DFT results

When rhombohedral Be4C5Hf3 (space group R-3m, no. 166) is calculated with r2SCAN, the electrical resistivity at 300 K is 18 μΩ cm.
When trigonal CuPdTe2 (space group P-3m1, no. 164) is calculated with r2SCAN, the electrical resistivity at 300 K is 18 μΩ cm.
We ran r2SCAN on Hf3TiB2C3 (space group P3m1) and found that its electrical resistivity at 300 K is 21 μΩ cm.
When tetragonal AgHfIr2Mg2 (space group P4/mmm, no. 123) is calculated with PBEsol, the electrical resistivity at 300 K is 9 μΩ cm.
When orthorhombic B4ScTa (space group Immm, no. 71) is calculated with r2SCAN, the electrical resistivity at 300 K is 7 μΩ cm.
We ran r2SCAN on tetragonal Cu5Pd4SrZn4 (space group I4/mcm, no. 140) and found that its electrical resistivity at 300 K is 9 μΩ cm.
When tetragonal AsGeHf (space group P4/nmm, no. 129) is calculated with r2SCAN, the electrical resistivity at 300 K is 20 μΩ cm.
When ScZr4B4C3 (space group P-3m1) is calculated with r2SCAN, the electrical resistivity at 300 K is 21 μΩ cm.
When LiPd2Ga (space group P4/mmm) is calculated with r2SCAN, the electrical resistivity at 300 K is 7 μΩ cm.
When MnP-type PdSi (space group Pnma) is calculated with r2SCAN, the electrical resistivity at 300 K is 15 μΩ cm. In experiments on PdSi (Pnma), the resistivity is 20 μΩ cm.
When tetragonal As4IRb3Zn4 (space group P4/mmm, no. 123) is calculated with r2SCAN, the electrical resistivity at 300 K is 38 μΩ cm.
When orthorhombic LiMgN6Zr4 (space group Pmmm, no. 47) is calculated with r2SCAN, the electrical resistivity at 300 K is 43 μΩ cm.
When hexagonal N4NbTi3 (space group P63/mmc, no. 194) is calculated with r2SCAN, the electrical resistivity at 300 K is 52 μΩ cm.